GGA-PBE predicts that ZrPtGe2(100) [Pmn2_1, No. 31] (6.2 Å thick film) has a D(E) averaged from about 0.2 eV below to about 0.2 eV above E_F of 0.504 states/eV per atom.
GGA-PBE gives fcc palladium(111) (8.9 Å thick film) a D(E) averaged from about 0.2 eV below to about 0.2 eV above E_F of 2.215 states/eV per atom.
GGA-PBEsol gives FeCo2(11-20) [P-3m1, No. 164] (4.9 Å thick film) (remark: doubtful) a D(E) averaged from about 0.2 eV below to about 0.2 eV above E_F of 1.132 states/eV per atom and a spin polarization around the Fermi energy of -68.73 %.
GGA-PBEsol gives MoNi4(001) [I4/m, No. 87] (7.0 Å thick film) a D(E) averaged from about 0.2 eV below to about 0.2 eV above E_F of 1.004 states/eV per atom.
r2SCAN meta-GGA gives LaCo2Ge2(101) [I4/mmm, No. 139] (3.8 Å thick film) a D(E) averaged from about 0.2 eV below to about 0.2 eV above E_F of 0.418 states/eV per atom.
rSCAN gives bcc gold a D(E) averaged from about 0.2 eV below to about 0.2 eV above E_F of 0.264 states/eV per atom and a ⟨v_F⟩ of 14.97 10⁵ m/s.
GGA-PBEsol gives HfTa2Nb2C5(010) [Cm, No. 8] (8.9 Å thick film) (remark: doubtful) a D(E) averaged from about 0.2 eV below to about 0.2 eV above E_F of 0.300 states/eV per atom.
GGA-PBE gives a film with its surfaces parallel to the (010) planes of TaW (~9 Å slab cut parallel to {110} of the cubic parent structure, with Ti occupying the outermost Ta sites) a D(E) averaged from about 0.2 eV below to about 0.2 eV above E_F of 1.280 states/eV per atom.